Relaxed structures from a DFT study of a Si vacancy near the interface of SiO2 on Si(111)

They can include metastable forms and reference structures, such as a clean host or a free molecule. Learned potentials proposed many of the starting structures, and made any amorphous part.

A periodic cell (H6O85Si181, charge -1, net moment 1 μB), relaxed in r2SCAN:
272
Lattice="11.5491 0 0 0 13.3358 0 -0.2515 0.7446 30.4363" pbc="T T T"
Si 7.577 0.193 0.627
Si 9.518 3.61 0.564
Si 11.4 0.285 0.698
Si 0.009 6.904 0.745
Si 3.739 6.923 0.75
Si 1.827 10.275 0.731
Si 5.582 10.328 0.692
Si 9.561 10.263 0.668
Si 3.745 0.386 0.78
Si 1.906 3.436 0.755
Si 5.639 3.59 0.808
Si 7.6 6.842 0.844
Si 7.568 9.157 1.339
Si 7.612 2.449 1.371
Si 1.812 12.524 1.44
Si 11.409 2.492 1.494
Si 1.873 5.711 1.49
Si 9.593 5.795 1.487
Si 3.729 9.146 1.525
Si 11.462 9.145 1.504
Si 5.64 12.52 1.498
Si 9.5 12.473 1.471
Si 5.649 5.801 1.59
Si 3.783 2.498 1.752
Si 7.594 9.143 3.742
Si 7.633 2.42 3.767
Si 9.582 5.783 3.848
Si 1.803 12.506 3.821
Si 9.485 12.519 3.827
Si 11.34 2.433 3.898
Si 1.851 5.764 3.858
Si 5.697 5.79 3.927
Si 3.754 9.14 3.872
Si 11.446 9.167 3.861
Si 5.656 12.492 3.853
Si 3.737 2.479 4.042
Si 7.657 4.635 4.606
Si 1.817 8.018 4.613
Si 5.699 8.033 4.625
Si 9.516 8.031 4.589
Si 7.587 11.346 4.585
Si 3.723 11.379 4.623
Si 11.409 11.419 4.621
Si 1.762 1.372 4.675
Si 5.699 1.37 4.656
Si 3.77 4.715 4.723
Si 11.478 4.66 4.661
Si 9.42 1.317 4.825
Si 7.582 11.395 6.946
Si 5.749 1.338 6.998
Si 1.784 1.386 7.035
Si 7.827 4.486 6.965
Si -0.02 4.671 7.012
Si 3.844 4.746 7.047
Si 5.756 7.995 6.98
Si 1.817 8.098 6.966
Si 9.553 8.051 6.962
Si 3.74 11.369 6.984
Si 11.334 11.629 6.978
Si 7.801 0.318 7.577
Si 5.792 3.575 7.742
Si 7.7 6.805 7.746
Si 5.697 10.238 7.747
Si 9.521 10.307 7.739
Si 1.734 10.376 7.729
Si 3.769 0.26 7.767
Si 11.203 0.66 7.791
Si 9.819 3.218 7.751
Si 1.932 3.614 7.782
Si 11.479 6.929 7.751
Si 3.779 6.986 7.762
Si 7.67 0.265 9.971
Si 3.794 0.273 10.129
Si 11.441 0.312 10.124
Si 1.882 3.606 10.133
Si 5.77 3.595 10.089
Si 9.613 3.58 10.075
Si -0.045 6.948 10.109
Si 7.653 6.922 10.112
Si 3.799 6.953 10.109
Si 1.82 10.279 10.082
Si 5.712 10.281 10.102
Si 9.556 10.295 10.108
Si 7.691 2.454 10.849
Si -0.051 2.509 10.947
Si 3.832 2.523 10.878
Si 1.883 5.832 10.906
Si 5.712 5.811 10.89
Si 9.59 5.817 10.861
Si -0.089 9.162 10.925
Si 3.765 9.183 10.854
Si 7.643 9.166 10.886
Si 1.833 12.497 10.851
Si 5.754 12.511 10.873
Si 9.524 12.515 10.929
Si 3.84 2.547 13.227
Si 7.686 2.462 13.204
Si 9.601 5.831 13.214
Si 3.766 9.172 13.198
Si 1.831 12.464 13.204
Si -0.051 2.503 13.273
Si 1.894 5.829 13.27
Si 5.704 5.805 13.253
Si -0.094 9.145 13.305
Si 7.648 9.173 13.255
Si 5.726 12.498 13.254
Si 9.507 12.502 13.31
Si 1.913 1.379 13.859
Si 7.679 4.697 13.917
Si 5.7 8.056 13.929
Si 5.74 1.407 14.005
Si -0.036 4.722 14.039
Si 1.874 8.051 14.042
Si 3.777 11.38 13.995
Si 9.586 1.396 14.117
Si 9.518 8.017 14.111
Si -0.117 11.386 14.051
Si 3.786 4.736 14.175
Si 7.597 11.364 14.168
Si 1.948 1.351 16.142
Si 7.705 4.666 16.236
Si 5.695 8.052 16.249
Si 5.73 1.42 16.351
Si -0.008 4.73 16.386
Si 1.888 8.051 16.4
Si 3.748 11.357 16.351
Si 11.379 11.373 16.415
Si 9.612 1.417 16.512
Si 9.479 7.956 16.512
Si 3.784 4.74 16.627
Si 7.553 11.342 16.599
Si 3.819 13.589 17.039
Si 7.451 6.799 17.144
Si 1.773 10.29 17.088
Si 0.074 13.63 17.068
Si 1.823 3.461 17.162
Si 5.814 3.648 17.15
Si 9.624 3.69 17.241
Si -0.035 6.949 17.173
Si 7.615 13.653 17.174
Si 3.857 7.059 17.3
Si 5.56 10.164 17.264
Si 9.493 10.171 17.3
H 3.793 13.609 18.521
O 0.536 0.46 18.657
O 1.528 3.004 18.743
O 6.913 6.481 18.702
O 1.657 10.329 18.725
O 7.42 0.539 18.803
O 6.16 3.879 18.762
O 9.733 3.923 18.886
O 4.136 7.45 18.909
O 5.247 9.86 18.884
O 9.552 9.948 18.953
Si 0.167 6.849 19.501
Si 1.192 1.64 19.554
Si 6.566 5.186 19.642
Si 4.54 8.736 19.848
H 1.209 5.867 19.882
O 10.255 6.298 20.048
O 0.601 8.31 20.122
Si 1.619 9.584 20.149
O 7.974 11.676 20.081
Si 9.525 4.845 20.214
Si 8.024 13.284 20.162
O 2.531 1.092 20.276
Si 8.904 10.386 20.367
O 9.536 13.797 20.358
O 7.931 4.93 20.47
O 3.146 9.205 20.524
O 0.124 1.924 20.73
O 5.307 5.387 20.657
O 5.535 8.493 21.129
O 7.993 9.247 21.058
O 1.125 10.673 21.228
Si 10.636 0.91 21.446
O 10.056 10.742 21.423
O 7.193 13.787 21.419
O 4.761 1.398 21.548
O 10.142 4.183 21.535
Si 3.162 1.465 21.705
Si 6.709 9.169 22.044
Si -0.117 11.307 22.023
O -0.149 12.92 21.958
O 2.707 2.962 22.143
Si 5.179 5.522 22.266
Si 6.023 0.883 22.401
O 1.369 6.812 22.604
O 6.3 10.642 22.584
O 10.009 1.798 22.656
O 6.624 6.11 22.67
O 3.926 6.451 22.744
Si 10.426 3.362 22.882
O 2.644 13.775 22.856
H 0.594 7.233 22.982
O 5.108 4.112 23.055
O 0.418 3.444 23.27
O 5.561 12.991 23.314
O 6.597 2.018 23.379
Si 1.985 3.391 23.536
O 7.083 8.42 23.453
Si 2.549 6.345 23.616
O -0.005 10.839 23.552
Si 6.031 11.568 23.879
Si 7.003 6.903 24.011
Si 5.972 3.285 24.139
O 9.675 4.028 24.132
O 2.46 4.81 24.082
Si 2.263 0.703 24.419
O 8.404 6.342 24.629
O 2.341 2.294 24.669
O 0.742 13.6 24.683
O 7.198 4.077 24.799
O 4.813 11.04 24.792
O 7.33 11.742 24.845
O 2.291 10.874 24.936
H 9.854 13.068 24.863
O 2.379 7.155 25.018
Si 0.71 10.577 24.965
Si 8.62 4.777 25.069
O 5.773 6.62 25.051
O 0.575 9.014 25.297
O 4.994 2.86 25.35
O 3.302 13.24 25.363
Si 3.54 11.651 25.581
Si 11.095 13.054 25.634
Si 1.47 7.938 26.105
O 0.007 11.544 26.053
Si 7.533 11.982 26.44
O 9.059 4.667 26.619
Si 5.716 6.261 26.64
O 7.515 13.554 26.806
Si 5.053 3.246 26.923
O 8.933 11.3 26.889
O 10.916 13.961 26.946
O 5.774 4.696 27.028
O 0.345 7.127 26.969
O 7.033 7.011 27.153
O 2.47 8.6 27.195
O 3.751 11.423 27.17
O 4.347 6.793 27.278
O 6.354 11.27 27.255
O 3.596 3.317 27.592
O 5.877 2.106 27.702
O 8.44 2.431 27.811
O 10.902 3.151 27.77
O 10.621 9.371 27.778
Si 7.275 1.346 27.944
O 1.535 1.764 27.904
Si 9.393 3.718 27.894
Si -0.065 1.661 28.038
Si 3.759 8.083 28.033
O 4.904 9.216 28.016
Si 5.014 10.826 28
O 9.465 7.047 28.088
Si 10.902 7.787 28.081
Si 9.299 10.269 28.082
O 8.057 9.231 28.228
Si 7.963 7.618 28.292
Si 2.649 2.626 28.698
O 9.22 4.442 29.333
O 7.281 14.035 29.419
O 11.05 1.1 29.485
O 0.003 7.631 29.542
O 3.378 7.689 29.537
O 9.458 11.097 29.452
O 5.052 11.344 29.515
O 3.481 1.568 29.61
O 1.924 3.789 29.586
O 7.267 7.212 29.672
H 1.593 10.969 29.673
H 5.197 4.371 29.765

A periodic cell (H6O85Si181, charge -2), relaxed in r2SCAN:
272
Lattice="11.5491 0 0 0 13.3358 0 -0.2515 0.7446 30.4363" pbc="T T T"
Si 9.546 3.619 0.599
Si 7.63 0.207 0.709
Si 11.443 0.29 0.75
Si 9.592 10.275 0.717
Si 5.606 10.351 0.705
Si 1.945 3.448 0.808
Si 0.029 6.928 0.778
Si 3.747 6.931 0.752
Si 1.84 10.299 0.78
Si 3.774 0.392 0.854
Si 5.668 3.565 0.927
Si 7.611 6.856 0.86
Si 7.588 9.175 1.366
Si 7.672 2.455 1.488
Si 11.45 2.502 1.524
Si 1.889 5.723 1.515
Si 9.609 5.812 1.497
Si 3.752 9.159 1.531
Si 1.84 12.534 1.533
Si 5.679 12.53 1.547
Si 5.655 5.815 1.594
Si 11.487 9.164 1.573
Si 9.555 12.48 1.559
Si 3.785 2.486 1.858
Si 7.62 9.168 3.776
Si 7.699 2.448 3.896
Si 11.468 2.468 3.92
Si 1.869 5.776 3.877
Si 5.686 5.821 3.924
Si 9.595 5.807 3.857
Si 3.775 9.16 3.882
Si 11.477 9.2 3.941
Si 1.825 12.512 3.921
Si 5.697 12.501 3.901
Si 9.576 12.495 3.931
Si 3.744 2.457 4.158
Si 7.645 4.702 4.615
Si 1.849 8.019 4.631
Si 9.538 8.045 4.616
Si 5.712 8.062 4.645
Si 7.63 11.369 4.646
Si 5.745 1.374 4.707
Si 3.78 4.72 4.745
Si 11.489 4.692 4.682
Si 3.761 11.388 4.673
Si 9.602 1.343 4.835
Si 11.478 11.424 4.828
Si 1.773 1.335 4.877
Si 5.75 1.355 7.034
Si -0.057 4.692 7.028
Si 7.643 4.716 6.968
Si 1.863 8.025 6.979
Si 9.548 8.043 6.982
Si 5.719 8.072 7.002
Si 3.765 11.388 7.032
Si 7.656 11.373 7.007
Si 3.796 4.724 7.063
Si 1.717 1.296 7.297
Si 9.717 1.296 7.267
Si 11.485 11.539 7.252
Si 3.793 0.292 7.798
Si 7.665 0.261 7.799
Si 1.879 3.592 7.799
Si 5.735 3.593 7.763
Si 9.537 3.591 7.762
Si 3.794 6.948 7.782
Si 7.626 6.932 7.774
Si 11.48 6.927 7.76
Si 1.825 10.236 7.761
Si 5.71 10.29 7.784
Si 9.583 10.254 7.786
Si -0.009 0.298 8.906
Si 1.839 3.615 10.13
Si 5.738 3.576 10.105
Si 9.574 3.614 10.097
Si -0.061 6.945 10.12
Si 3.793 6.934 10.124
Si 7.621 6.93 10.138
Si 1.853 10.251 10.102
Si 5.71 10.272 10.141
Si 9.536 10.281 10.137
Si 7.65 13.539 10.134
Si 3.781 13.574 10.147
Si -0.077 2.32 10.584
Si 1.694 12.548 10.579
Si 9.685 12.555 10.723
Si 7.665 2.449 10.857
Si 3.788 2.502 10.854
Si 1.868 5.828 10.902
Si 5.697 5.788 10.9
Si 9.561 5.83 10.879
Si -0.09 9.156 10.92
Si 3.773 9.153 10.874
Si 7.634 9.155 10.914
Si 5.713 12.489 10.931
Si -0.092 2.406 12.999
Si 1.759 12.466 12.998
Si 9.52 12.487 13.144
Si 7.664 2.448 13.202
Si 3.808 2.525 13.198
Si 9.578 5.826 13.22
Si 3.756 9.142 13.204
Si 1.864 5.805 13.255
Si 5.686 5.785 13.259
Si -0.104 9.131 13.296
Si 7.634 9.158 13.269
Si 5.69 12.47 13.28
Si 1.858 1.349 13.747
Si -0.067 4.624 13.913
Si 7.661 4.679 13.921
Si 5.691 8.035 13.938
Si 3.697 11.375 13.918
Si 5.711 1.392 13.989
Si 9.591 1.353 14.018
Si 1.854 8.024 14.035
Si 11.414 11.389 13.977
Si 9.51 8.008 14.123
Si 7.61 11.367 14.116
Si 3.76 4.711 14.151
Si 1.903 1.324 16.04
Si 7.685 4.645 16.24
Si 5.705 1.396 16.333
Si -0.035 4.66 16.284
Si 5.685 8.023 16.252
Si 3.7 11.333 16.286
Si 11.361 11.358 16.349
Si 9.606 1.384 16.43
Si 1.872 8.022 16.39
Si 9.467 7.94 16.524
Si 3.761 4.715 16.597
Si 7.539 11.323 16.553
Si 0.062 13.604 17.022
Si 3.77 13.568 16.965
Si 1.803 3.424 17.09
Si 5.785 3.621 17.137
Si -0.049 6.88 17.113
Si 1.74 10.267 17.057
Si 7.609 13.631 17.125
Si 9.611 3.645 17.2
Si 7.439 6.776 17.158
Si 5.531 10.153 17.221
Si 3.842 7.031 17.29
Si 9.481 10.172 17.281
H 3.692 13.599 18.445
O 0.542 13.768 18.613
O 1.522 2.971 18.681
O 6.898 6.451 18.72
O 1.618 10.32 18.698
O 7.45 0.529 18.761
O 6.109 3.853 18.758
O 9.742 3.866 18.853
O 4.136 7.418 18.904
O 5.21 9.854 18.85
O 9.552 10.015 18.947
Si 0.154 6.786 19.442
Si 1.196 1.616 19.503
Si 6.548 5.144 19.64
Si 4.524 8.725 19.82
H 1.19 5.813 19.866
O 10.239 6.248 20.006
O 0.586 8.257 20.051
Si 1.59 9.542 20.102
O 7.926 11.686 20.128
Si 8.024 13.295 20.137
Si 9.518 4.79 20.175
O 2.537 1.093 20.251
O 9.554 13.754 20.333
O 7.924 4.86 20.444
Si 8.884 10.405 20.362
O 3.119 9.181 20.488
O 0.132 1.9 20.689
O 5.309 5.338 20.688
O 7.985 9.236 21.024
O 5.518 8.504 21.115
O 1.083 10.602 21.207
O 7.21 0.546 21.375
Si 10.654 0.882 21.41
O 10.018 10.749 21.448
O 4.762 1.42 21.546
O 10.137 4.151 21.513
Si 3.16 1.48 21.679
O -0.119 12.899 21.927
Si 6.713 9.15 22.024
Si -0.126 11.284 22.008
O 2.705 2.979 22.111
Si 5.191 5.489 22.293
Si 6.034 0.902 22.38
O 10.019 1.762 22.624
O 1.422 6.896 22.588
O 6.335 10.614 22.612
O 6.651 6.05 22.683
O 3.96 6.448 22.773
O 2.647 13.793 22.84
Si 10.422 3.328 22.857
H 0.643 7.321 22.954
O 5.093 4.1 23.124
O 0.413 3.408 23.252
O 5.597 12.973 23.256
O 6.584 2.006 23.411
O 7.11 8.377 23.418
Si 1.983 3.401 23.505
O 0.011 10.845 23.547
Si 2.562 6.371 23.614
Si 6.062 11.573 23.877
O 2.415 4.832 24.048
Si 7.036 6.872 24.004
O 9.672 3.983 24.118
Si 5.979 3.269 24.19
Si 2.285 0.726 24.405
O 2.375 2.318 24.644
O 8.436 6.313 24.629
O 0.766 13.627 24.694
O 7.217 4.055 24.839
O 4.834 11.064 24.791
O 2.309 10.898 24.939
O 7.344 11.778 24.864
H 9.875 13.123 24.905
O 2.387 7.155 25.032
Si 0.728 10.594 24.96
Si 8.649 4.748 25.078
O 5.814 6.614 25.061
O 0.597 9.031 25.3
O 3.329 13.262 25.346
O 5.029 2.847 25.426
Si 3.561 11.674 25.579
Si 11.127 13.083 25.657
O 0.022 11.56 26.047
Si 1.486 7.954 26.114
Si 7.54 11.994 26.465
O 9.115 4.654 26.625
Si 5.754 6.284 26.654
O 8.945 11.328 26.925
O 7.496 13.556 26.868
Si 5.098 3.265 26.991
O 0.362 7.159 26.993
O 10.979 13.968 26.986
O 5.809 4.724 27.067
O 7.068 7.049 27.159
O 2.494 8.621 27.192
O 3.772 11.45 27.17
O 4.383 6.828 27.276
O 6.366 11.246 27.252
O 3.642 3.332 27.66
O 5.929 2.146 27.793
O 8.497 2.417 27.797
O 10.948 3.155 27.822
O 10.638 9.403 27.796
Si 9.434 3.714 27.916
Si 7.317 1.36 28.006
O 1.584 1.778 27.956
Si 3.77 8.097 28.048
Si 5.023 10.851 28.021
Si -0.015 1.665 28.089
O 9.489 7.072 28.118
Si 10.924 7.822 28.11
O 4.899 9.244 28.07
Si 9.32 10.301 28.122
Si 7.987 7.644 28.316
O 8.083 9.257 28.269
Si 2.694 2.635 28.763
O 9.227 4.422 29.36
O 7.365 0.744 29.492
O 11.099 1.094 29.532
O 3.365 7.677 29.536
O 9.488 11.123 29.496
O 5.083 11.398 29.525
O 1.973 3.803 29.641
O 0.023 7.681 29.571
O 3.511 1.572 29.68
O 7.275 7.227 29.683
H 1.578 11.031 29.72
H 5.25 4.264 29.879

A periodic cell (H6O85Si181, charge -4), relaxed in r2SCAN:
272
Lattice="11.5491 0 0 0 13.3358 0 -0.2515 0.7446 30.4363" pbc="T T T"
Si 9.525 3.619 0.571
Si 7.602 0.214 0.676
Si 11.433 0.297 0.715
Si 1.839 10.304 0.741
Si 9.575 10.271 0.693
Si 5.597 10.35 0.722
Si 3.756 0.405 0.817
Si 1.935 3.456 0.77
Si 0.024 6.906 0.755
Si 3.746 6.946 0.771
Si 5.622 3.583 0.865
Si 7.603 6.856 0.866
Si 7.622 2.474 1.426
Si 7.579 9.174 1.373
Si 11.435 2.52 1.464
Si 1.889 5.724 1.516
Si 9.6 5.804 1.495
Si 11.483 9.146 1.503
Si 3.736 9.172 1.547
Si 1.833 12.543 1.493
Si 5.657 12.543 1.535
Si 9.533 12.483 1.502
Si 5.647 5.814 1.605
Si 3.764 2.493 1.843
Si 7.615 2.459 3.826
Si 7.607 9.172 3.783
Si -0.019 2.445 3.861
Si 1.871 5.768 3.885
Si 5.666 5.82 3.941
Si 9.593 5.797 3.86
Si 3.758 9.193 3.9
Si 11.47 9.162 3.859
Si 5.663 12.523 3.899
Si 9.547 12.496 3.862
Si 1.813 12.626 3.888
Si 3.653 2.433 4.149
Si 9.559 1.393 4.633
Si 7.637 4.698 4.608
Si 1.843 8.019 4.621
Si 9.531 8.043 4.603
Si 5.695 8.069 4.643
Si 7.606 11.386 4.618
Si 11.485 11.391 4.635
Si 5.683 1.395 4.724
Si 11.489 4.665 4.665
Si 3.71 11.432 4.669
Si 3.771 4.694 4.761
Si 1.716 1.369 5.088
Si 9.679 1.309 6.997
Si 0.058 4.627 7.02
Si 7.67 4.685 6.973
Si 1.857 8.039 6.981
Si 9.561 8.047 6.978
Si 5.718 8.086 7.003
Si 7.63 11.395 6.987
Si 3.736 11.513 7.04
Si 11.475 11.459 6.999
Si 5.638 1.326 7.076
Si 3.735 4.693 7.094
Si 0.275 0.387 7.602
Si 1.936 3.261 7.634
Si 7.664 0.299 7.733
Si 3.449 0.481 7.71
Si 5.724 3.589 7.737
Si 9.612 3.567 7.712
Si -0.061 6.883 7.729
Si 1.834 10.276 7.724
Si 5.669 10.327 7.745
Si 9.573 10.284 7.743
Si 3.796 6.94 7.754
Si 7.638 6.923 7.752
Si -0.056 0.243 9.984
Si 1.885 3.572 9.994
Si 3.793 0.273 10.054
Si 5.745 3.592 10.084
Si 9.592 3.585 10.068
Si -0.038 6.93 10.093
Si 3.787 6.931 10.105
Si 7.645 6.938 10.122
Si 1.846 10.265 10.081
Si 5.713 10.286 10.109
Si 9.575 10.287 10.114
Si 7.655 13.572 10.091
Si -0.035 2.456 10.819
Si 3.806 2.506 10.849
Si 1.855 12.49 10.84
Si 7.671 2.465 10.853
Si 1.874 5.767 10.863
Si 5.709 5.807 10.885
Si 9.585 5.815 10.856
Si -0.067 9.142 10.914
Si 3.774 9.157 10.858
Si 7.649 9.178 10.89
Si 5.707 12.506 10.901
Si 9.587 12.515 10.911
Si -0.053 2.475 13.171
Si 3.836 2.538 13.199
Si 7.686 2.459 13.204
Si 1.895 5.814 13.232
Si 9.603 5.826 13.207
Si 3.78 9.159 13.2
Si 1.844 12.442 13.188
Si 5.705 5.796 13.25
Si -0.079 9.132 13.298
Si 7.653 9.171 13.26
Si 5.73 12.482 13.271
Si 9.516 12.483 13.291
Si 1.908 1.364 13.816
Si 7.683 4.692 13.913
Si 5.711 8.043 13.934
Si 5.737 1.4 13.989
Si -0.03 4.688 13.987
Si 1.888 8.033 14.03
Si -0.105 11.374 14.04
Si 3.784 11.364 14
Si 9.601 1.381 14.075
Si 9.53 8.011 14.103
Si 3.783 4.721 14.15
Si 7.609 11.352 14.177
Si 1.947 1.343 16.103
Si 7.711 4.662 16.232
Si 5.738 1.411 16.335
Si -0.003 4.701 16.342
Si 5.708 8.047 16.256
Si 1.903 8.039 16.391
Si 3.757 11.339 16.351
Si 11.391 11.359 16.404
Si 9.626 1.404 16.476
Si 9.488 7.953 16.506
Si 3.792 4.732 16.603
Si 7.56 11.325 16.602
Si 0.086 13.617 17.046
Si 3.821 13.582 17.011
Si 1.835 3.449 17.13
Si 5.818 3.637 17.135
Si 7.464 6.792 17.146
Si -0.025 6.923 17.139
Si 1.783 10.274 17.084
Si 7.629 13.64 17.149
Si 9.633 3.671 17.214
Si 3.87 7.044 17.294
Si 5.572 10.16 17.274
Si 9.506 10.169 17.3
H 3.783 13.617 18.494
O 0.548 13.786 18.648
O 1.547 2.998 18.728
O 6.934 6.471 18.719
O 1.667 10.314 18.732
O 7.448 0.534 18.791
O 6.151 3.867 18.762
O 9.747 3.895 18.873
O 4.147 7.427 18.92
O 5.251 9.848 18.905
O 9.572 9.959 18.969
Si 1.211 1.633 19.526
Si 0.167 6.822 19.462
Si 6.576 5.167 19.633
Si 4.543 8.717 19.847
H 1.198 5.84 19.877
O 10.254 6.279 20.033
O 0.603 8.278 20.111
Si 1.622 9.551 20.138
O 7.975 11.677 20.12
Si 8.042 13.286 20.148
Si 9.532 4.821 20.189
O 2.547 1.093 20.272
Si 8.913 10.386 20.372
O 9.561 13.779 20.355
O 7.939 4.893 20.469
O 3.145 9.174 20.536
O 0.153 1.914 20.722
O 5.326 5.37 20.669
O 5.535 8.485 21.146
O 8 9.241 21.062
O 1.122 10.628 21.236
Si 10.667 0.897 21.429
O 7.219 13.824 21.402
O 4.778 1.414 21.55
O 10.159 4.168 21.517
O 10.051 10.737 21.452
Si 3.177 1.474 21.694
O -0.118 12.906 21.944
Si 6.716 9.162 22.044
Si -0.106 11.292 22.022
O 2.722 2.97 22.137
Si 5.2 5.515 22.271
Si 6.048 0.896 22.389
O 10.039 1.782 22.645
O 1.397 6.823 22.598
O 6.319 10.635 22.598
O 6.644 6.1 22.68
O 3.949 6.447 22.757
Si 10.44 3.351 22.863
O 2.671 13.784 22.853
H 0.624 7.259 22.959
O 5.119 4.112 23.077
O 0.43 3.442 23.267
O 5.592 12.993 23.294
O 6.616 2.023 23.383
Si 1.997 3.396 23.529
O 7.099 8.414 23.456
Si 2.566 6.352 23.618
O 0.015 10.852 23.562
Si 6.057 11.577 23.881
Si 7.021 6.898 24.017
O 9.68 4.017 24.109
O 2.462 4.816 24.079
Si 5.992 3.283 24.154
Si 2.288 0.712 24.415
O 8.428 6.338 24.624
O 2.361 2.303 24.662
O 0.769 13.603 24.675
O 7.219 4.078 24.807
O 4.832 11.058 24.79
O 2.314 10.893 24.944
O 7.35 11.761 24.851
H 9.883 13.085 24.872
O 2.388 7.16 25.019
Si 0.733 10.595 24.973
Si 8.646 4.772 25.067
O 5.794 6.622 25.06
O 0.601 9.031 25.298
O 5.023 2.848 25.366
O 3.329 13.255 25.361
Si 3.565 11.666 25.592
Si 11.124 13.077 25.643
Si 1.484 7.947 26.111
O 0.034 11.564 26.061
Si 7.551 11.986 26.454
O 9.106 4.671 26.606
Si 5.734 6.266 26.654
O 7.521 13.553 26.831
O 10.957 0.665 26.936
Si 5.074 3.243 26.942
O 8.955 11.308 26.891
O 5.789 4.699 27.026
O 0.351 7.141 26.962
O 7.057 7.006 27.158
O 2.49 8.606 27.19
O 6.367 11.262 27.244
O 3.777 11.441 27.176
O 4.366 6.805 27.282
O 3.613 3.312 27.588
O 5.9 2.109 27.72
O 8.459 2.437 27.751
O 10.916 3.165 27.812
O 10.636 9.379 27.785
O 1.557 1.791 27.932
Si 9.403 3.727 27.904
Si 7.302 1.356 27.97
Si 3.773 8.092 28.049
O 4.915 9.227 28.007
Si 5.035 10.836 28.02
Si -0.041 1.675 28.071
O 9.477 7.058 28.089
Si 10.917 7.794 28.095
Si 9.313 10.277 28.096
O 8.069 9.238 28.2
Si 7.976 7.627 28.305
Si 2.682 2.645 28.732
O 9.166 4.452 29.322
O 7.335 0.742 29.449
O 11.062 1.068 29.486
O 0.027 7.621 29.539
O 3.383 7.709 29.543
O 9.452 11.104 29.461
O 5.088 11.356 29.524
O 3.513 1.587 29.633
O 1.986 3.836 29.589
O 7.267 7.246 29.677
H 1.607 10.981 29.68
H 5.203 4.351 29.814
